Simulation summary

| crystal | symmetry | system | functional | remark | result |
|---|---|---|---|---|---|
| product complex of the gas-phase oxygen transfer MoO2I2 + CO → MoOI2 + CO2 | - | spin singlet | PW6B95-D3(BJ)//ωB97X-D3(BJ) | not checked against measurements; spin-contaminated | H − H(separated reactants) at 298 K 35.5 kJ/mol |
| non-crystalline In–Ga–Zn oxide with [In]:[Ga]:[Zn] = 5:1:6 | - | O atom (neighbours Zn at 1.95 Å (which has 4 O), Zn at 1.98 Å (4 O), Zn at 1.99 Å (3 O), Zn at 2.00 Å (4 O); 2.34 Å from the defect) at an O vacancy (charge 0; the missing O was bonded to 1 In and 3 Zn; nearest metals In at 1.5 Å, Zn at 1.8 Å, Zn at 1.9 Å, Zn at 2.6 Å and Zn at 3.0 Å) | LAK ΔSCF on r2SCAN geometries | not checked against measurements; a learned potential made the glass | O 1s core-level binding energy shift relative to the O average in the defect-free film 0.33 eV |
| NH$_{3}$ adsorbed on F-precovered Mo(321) with 7.2 F atoms per nm² | - | supercell area of 1.11 nm² | rev-vdW-DF2 | - | net Bader charge of the adsorbate 0.11 e; work function change upon adsorption, ΔΦ -0.61 eV; highest-frequency harmonic mode of the adsorbate 3416 1/cm |
| formation of [Hf(C$_{2}$H$_{6}$O$_{7}$P$_{2}$)(H$_{2}$O)$_{6}$]²⁺ from [Hf(OH)$_{2}$(H$_{2}$O)$_{6}$]²⁺ and C$_{2}$H$_{8}$O$_{7}$P$_{2}$ with release of 2 H$_{2}$O in aqueous solution | - | ligand, in any protonation state: 1-hydroxyethane-1,1-diphosphonate | ωB97M-V/SMD//B3LYP-D4 with 12 explicit outer waters | not checked against measurements, and ωB97M-V/SMD's mean absolute error on binding constants is 1.8 log units | log10 equilibrium constant (25 °C) 13.4; Δ$_{r}$G⦵(25 °C) -76.5 kJ/mol |
| polar orthorhombic (Pca21) HfO2 with Er on 6.25% of the cation sites and compensating vacancies on 1.56% of the O sites | - | stress-free, one quasi-random Hf30Er2O63 cell | DFT (LDA) | - | average clamped static dielectric constant 21.1; long-axis (a) static dielectric constant, strain-clamped 18.8; ε$_{22}$^S (static) 22.8; static dielectric constant parallel to the polarization axis c at constant strain 21.6 |
| (111) surface of silicon with one H atop every top-layer Si atom | - | etch step H2O2(g) → H2O (near the surface, with no covalent bond to it) + O (on its neighbour Si and the site's own Si), with the surface's Si-Si (the named bond) parted (the first reaction of H2O2 near the Si-Si back bond of (*Si)2Si(OH)2; once the site has reacted with 1 H2O), 1.15 nm² supercell | RPBE//r2SCAN+rVV10 | not checked against measurements | reactant adsorption energy before reaction (negative means binding) -0.19 eV; energy of reaction, separated reactants to product -4.56 eV |
| H$_{2}$O surface species on a Mo$_{5}$Si$_{3}$(110) slab with silicon termination | - | - | optB88-vdW//rev-vdW-DF2 | the same calculation in rev-vdW-DF2 missed its lab check on binding energies | harmonic Gibbs free energy of adsorption at 10 Pa and 200 °C 0.63 eV; harmonic Gibbs free energy of adsorption at 10 Pa and 300 °C 0.85 eV; harmonic Gibbs free energy of adsorption at 10 Pa and 400 °C 1.06 eV |
| monoclinic hafnium dioxide | #14 | Ru at the Hf position (RuHf), charge +2, spin 1, about C1 symmetry, nucleus: O with 1 Ru at 2.03 Å and 3 Hf at 2.22 to 2.35 Å, 2.03 Å from the atom with the most spin | DFT-HSE06 | - | ¹⁷O A-tensor eigenvalue of smallest magnitude -5.29 MHz; ¹⁷O HFC principal value A$_{ii}$ (second largest in magnitude) 5.76 MHz; largest-magnitude principal value of the ¹⁷O hyperfine tensor -15.2 MHz; core contribution to the ¹⁷O Fermi contact term 4.81 MHz |
| the gas-phase dissociation GaCl(NH2)2⁻ → Ga(NH2)2⁻ + Cl | - | - | ωB97M-V//ωB97X-D3(BJ) | not checked against measurements | 0 K dissociation energy 3.51 eV |
| cubic diamond (carbon) | - | interstitial H adjacent to the C self-interstitial (H$_{i}$–C$_{i}$), charge 0, spin 1/2, about Cs symmetry, nucleus: C with 4 C at 1.41 to 1.58 Å, 1.41 Å from the atom with the most spin | DFT-HSE06 | - | smallest-magnitude principal value of the ¹³C hyperfine tensor -24.1 MHz; ¹³C hyperfine principal value A$_{2}$ (intermediate in magnitude) -25.3 MHz; largest-magnitude principal value of the ¹³C hyperfine tensor -29.0 MHz; part of the ¹³C hyperfine constant a$_{iso}$ due to core-electron spin polarization 3.47 MHz |
| gas-phase reaction InEt3 → InHEt2 + C2H4 | - | - | CCSD(T)//PBE0-D3(BJ) | not checked against measurements | one-step activation enthalpy at 298 K 140.1 kJ/mol |
| single adatom of Cu on Ta(110) with one quarter of its top-layer sites taken by In | - | - | RPBE | the same calculation in r2SCAN+rVV10 missed its lab check on metal adatoms; the added element's arrangement is assumed | ΔE$_{ads}$ from the free atom (negative = exothermic) -3.062 eV |
| breakdown of the cyclopentadienyl complex Al(CH$_{3}$CH(CH$_{2}$)CH$_{3}$)2(Cp) into Al(CH$_{3}$CH(CH$_{2}$)CH$_{3}$)(Cp) and CH$_{3}$CH(CH$_{2}$)CH$_{3}$ (all adsorbed) on the aluminum/nickel-terminated (110) face of NiAl | - | - | rev-vdW-DF2 | this method missed its lab check; the saddle has no imaginary mode on a rigid slab | activation energy from the adsorbed reactant 0.09 eV; apparent activation energy relative to the gas-phase reactant -1.05 eV |
| CuAu-type InGaAs$_{2}$ | - | O at the As position (OAs), atomically ordered alloy, global-minimum geometry for each charge state q | DD-r2SCAN | not checked against measurements | relaxation volume at charge +1, Fermi level at the top of the valence band -11.7 Å3; relaxation volume in charge state +1 with the Fermi level at the conduction band minimum 4.2 Å3; sensitivity of the defect formation energy to biaxial tensile strain in the (001) plane, charge state +1, electron chemical potential at the VBM -9 meV/%; formation energy change per unit tensile strain under uniaxial stress along [100] (tetragonal axes), lowest value over orientations, q = +1, E$_{F}$ at the valence band maximum -50 meV/%; max ∂E$_{form}$/∂ε for uniaxial stress along tetragonal [100], tension positive, maximum taken over orientations, charge state q = +1, ε$_{F}$ = VBM 41 meV/% |
| bare InP(001)(2×4) mixed-dimer surface | - | reaction In(CH3)3(g) → In(CH3)2* + CH3* (dissociative adsorption; In(CH3)2 goes to the P atom and CH3 to the In atom) at the two atoms of one dimer (bare In and bare P), 2.77 nm² supercell | r2SCAN+rVV10 | - | net Bader charge of the reacting P atom at the saddle point -0.98 e; net Bader charge of the reacting C atom at the saddle point -0.47 e |
| gas-phase abstraction Ru(EtCp)2 + OH → Ru(cyclo[C(CHCH3)CHCHCHCH])(EtCp) + H2O | - | - | transition-state theory with Eckart tunneling on ωB97M-V//ωB97X-D3(BJ) | not checked against measurements; overstated, as the saddle lies below the reactants | log₁₀[k$_{∞}$(100 °C)/(cm³ molec⁻¹ s⁻¹)] -11.4; log₁₀[k$_{∞}$(200 °C)/(cm³ molec⁻¹ s⁻¹)] -11.7; log₁₀[k$_{∞}$(300 °C)/(cm³ molec⁻¹ s⁻¹)] -11.9; log₁₀[k$_{∞}$(400 °C)/(cm³ molec⁻¹ s⁻¹)] -12.0 |